1. HfTaNbC₃ (112̄0) surface [P3m1], 9.5 Å film: r2SCAN (remark: doubtful: it includes the strain energy of another functional's geometry) γ_surf 3.55 J/m^2